the gas-phase dissociative ionization e⁻ + AlH2(SMe) → AlH2⁺ + SMe + 2 e⁻ was studied in ωB97M-V//ωB97X-D3(BJ) (remark: not checked against measurements), where its thermochemical threshold energy at 0 K equals 10.91 eV. the gas-phase ion-pair formation e⁻ + GaH3(OH2) → GaH2(OH2)⁺ + H⁻ + e⁻ was studied in ωB97M-V//ωB97X-D3(BJ) (remark: not checked against measurements), where its thermochemical threshold energy at 0 K equals 8.48 eV. Within CCSD(T)//ωB97X-D3(BJ), the gas-phase dissociative electron attachment e⁻ + NtBu → tBu⁻ + N (parent molecule: tert-butylnitrene) (remark: not checked against measurements) is found to have a thermochemical threshold energy at 0 K of 3.00 eV. Within PBE0-D3(BJ)//ωB97X-D3(BJ), H⁻ production by DEA to gas-phase CH2FCHF with CH2FCF as the neutral fragment (parent molecule: 1,2-difluoroethyl radical) (remark: not checked against measurements) is found to have a thermochemical threshold energy at 0 K of 3.40 eV. Within r²SCAN-D4//ωB97X-D3(BJ), the SiH2F⁺ + F + 2e⁻ channel in electron ionization of gaseous SiH2F2 (remark: not checked against measurements) is found to have a thermochemical threshold energy at 0 K of 14.91 eV. Within ωB97M-V//ωB97X-D3(BJ), the appearance of Cl⁺ from gaseous IrClBr3 under electron impact (co-products: IrBr3 + 2 e⁻) (remark: not checked against measurements; a ground state's spin is unsure) is found to have a thermochemical threshold energy at 0 K of 15.20 eV. Within B2GP-PLYP-D3(BJ)//ωB97X-D3(BJ), the formation of the SiCl2⁺/NCO⁻ ion pair in electron collisions with free SiCl2(NCO) molecules (remark: not checked against measurements) is found to have a thermochemical threshold energy at 0 K of 9.22 eV. the gas-phase dissociative electron attachment e⁻ + Zn(nPr) → Zn + nPr⁻ was studied in r²SCAN-D4//ωB97X-D3(BJ) (remark: not checked against measurements), where its thermochemical threshold energy at 0 K equals 0.73 eV. Within B2GP-PLYP-D3(BJ)//ωB97X-D3(BJ), the gas-phase reaction e + Sc(SH) → Sc⁺ + SH + 2e (remark: not checked against measurements; a ground state's spin is unsure) is found to have a thermochemical threshold energy at 0 K of 9.63 eV. the appearance of I⁺ from gaseous GeFI under electron impact (co-products: GeF + 2 e⁻) was studied in B2GP-PLYP-D3(BJ)//ωB97X-D3(BJ) (remark: not checked against measurements), where its thermochemical threshold energy at 0 K equals 13.17 eV. the appearance of O⁺ from gaseous CrO2(OH) under electron impact (co-products: CrO(OH) + 2 e⁻) was studied in B2GP-PLYP-D3(BJ)//ωB97X-D3(BJ) (remark: not checked against measurements; the double hybrid and the other functionals disagree; spin-contaminated), where its thermochemical threshold energy at 0 K equals 17.37 eV. Within ωB97M-V//ωB97X-D3(BJ), dissociative ionization of gaseous CoBr by electron impact to give Co + Br⁺ + 2 e⁻ (remark: not checked against measurements; the double hybrid and the other functionals disagree; includes a large, rough spin-orbit shift) is found to have a thermochemical threshold energy at 0 K of 15.28 eV. Within CCSD(T)//ωB97X-D3(BJ), the gas-phase dissociative ionization e⁻ + MoO2 → MoO + O⁺ + 2 e⁻ (remark: not checked against measurements; a large triples correction) is found to have a thermochemical threshold energy at 0 K of 19.98 eV. the gas-phase dissociative ionization e⁻ + IrCp(NCMe) → Ir(NCMe) + Cp⁺ + 2 e⁻ (NCMe: acetonitrile) was studied in r²SCAN-D4//ωB97X-D3(BJ) (remark: not checked against measurements), where its thermochemical threshold energy at 0 K equals 11.71 eV. Within B2GP-PLYP-D3(BJ)//ωB97X-D3(BJ), the CuBr⁺ + Cl + 2e⁻ channel in electron ionization of gaseous CuClBr (remark: not checked against measurements; the double hybrid and the other functionals disagree) is found to have a thermochemical threshold energy at 0 K of 11.34 eV. the gas-phase dissociative ionization e⁻ + CuCl(NCMe) → CuCl⁺ + MeCN + 2 e⁻ (NCMe: acetonitrile) was studied in CCSD(T)//ωB97X-D3(BJ) (remark: not checked against measurements), where its thermochemical threshold energy at 0 K equals 12.06 eV.